{"formula": "BaRaSe2", "sg": "P4/mmm", "case": "1 + 1 superlattice", "xc": "r2SCAN meta-GGA", "orientationally averaged effective hole mass (harmonic average) [m_e]": 0.528}
{"formula": "BaGa", "sg": "R-3m", "case": "-1.5% uniaxial strain along [11-20]", "xc": "r2SCAN meta-GGA", "volume per atom [Å3/atom]": 39}
{"formula": "Na2PbZnF6", "sg": "Fm-3m", "xc": "DD-r²SCANH", "theoretical lowest direct band-gap energy E_dir [eV]": 7.792}
{"formula": "Na2SiSeO6", "sg": "R3", "case": "+2.25% biaxial strain in the (11-20) plane", "xc": "r2SCAN meta-GGA", "low-frequency dielectric constant": 8}
{"formula": "MnPt5", "sg": "Cmmm", "xc": "MVS", "magnetization M [μ_B/atom]": 1.0}
{"formula": "BaSr3AsBiO", "sg": "I4mm", "xc": "DFT (PBEsol)", "me* [m_e]": 0.19}
{"formula": "NbMoSi2", "sg": "P3m1", "case": "on the lattice of NbMoAs2", "xc": "r2SCAN meta-GGA", "theoretical energy gap [eV]": 0.0}
{"formula": "Sr2YNbO6", "sg": "C2/m", "xc": "MACE-MPA-0+D3(BJ) (machine-learned potential)", "E_form [eV per atom]": -3.3}
{"formula": "8H-SiC", "sg": "P63mc", "case": "+3% uniaxial strain along [1-100], other dimensions held", "xc": "DFT-LDA", "strain energy Es [meV atom⁻¹]": 13.08, "applied uniaxial stress (σ > 0 for tension) [GPa]": 14.42}
{"formula": "CrB-type ScSi", "case": "-3% uniaxial strain along [010], other dimensions held", "xc": "DFT-LDA", "wavenumber of the lowest-lying optical phonon at the Brillouin zone centre (negative if imaginary) [cm⁻¹]": 201.5}
{"formula": "VGaO3", "sg": "R-3", "xc": "r2SCAN meta-GGA", "E_form [eV per atom]": -2.3}
{"formula": "BaLaNi2Bi2", "sg": "P-3m1", "xc": "DFT (PBEsol)", "wavenumber of the lowest-lying optical phonon at the Brillouin zone centre (negative if imaginary) [cm⁻¹]": 19.63}
{"formula": "NaAg2BiBr4Cl2", "sg": "P1", "xc": "PET-OMat-S (machine-learned potential)", "speed of sound (shear waves, polycrystal) [km s⁻¹]": 1.044, "Debye temperature from elastic constants [K]": 111.9}
{"formula": "ordered Ge0.75Sn0.25Te", "sg": "R-3m", "xc": "optB86b-vdW", "remark": "doubtful: the gap is so narrow that the bands may be inverted", "orientationally averaged effective hole mass (harmonic average) [m_e]": 0.026}
{"formula": "NbNi2", "sg": "Immm", "xc": "SOGGA", "volume per atom [Å3/atom]": 13}
{"formula": "TaGeSb", "sg": "P4/nmm", "xc": "r2SCAN meta-GGA", "density of states within about 0.2 eV of the Fermi energy [states/eV per atom]": 0.272, "directionally averaged bare plasma frequency [eV]": 2.477, "basal-plane Drude plasma energy ħω_p [eV]": 2.627, "intraband plasma frequency ωp (E ∥ c) [eV]": 2.144, "direction-averaged ρλ [10⁻¹⁶ Ω m²]": 34.73, "in-plane ρλ product [10⁻¹⁶ Ω m²]": 29.73}
{"formula": "rhombohedral KNbO3", "case": "+2.4% biaxial strain in the (11-20) plane, other dimensions held", "xc": "DFT (PBEsol)", "theoretical lowest direct band-gap energy E_dir [eV]": 3.260}
{"formula": "CrGa2", "sg": "P6/mmm", "xc": "SCAN", "theoretical energy gap [eV]": 0.0}
{"formula": "SnGe6Pb", "sg": "R3m", "xc": "LAK", "remark": "doubtful: it includes the strain energy of another functional's geometry", "E_form [eV per atom]": 0.2}
{"formula": "YVO4", "sg": "I41/amd", "case": "+0.5% uniaxial strain along [001]", "xc": "TASK", "theoretical lowest direct band-gap energy E_dir [eV]": 3.771, "experimental value": "unstrained YVO4 (I41/amd): band gap = 3.5 eV"}
{"formula": "HfNbCu2Si4", "sg": "P4mm", "xc": "r2SCAN meta-GGA", "ρ(300 K) [uOhm cm]": 20}
{"formula": "InSeF", "sg": "C2/m", "xc": "DFT-LDA", "volume per atom [Å3/atom]": 20}
{"formula": "Cd2HfO4", "sg": "C2/m", "case": "+1.5% biaxial strain in the (001) plane", "xc": "DFT (PBEsol)", "wavenumber of the lowest-lying optical phonon at the Brillouin zone centre (negative if imaginary) [cm⁻¹]": 52.56}
{"formula": "Mg4HgO5", "sg": "I4/m", "xc": "r2SCAN meta-GGA", "E_form [eV per atom]": -2.4}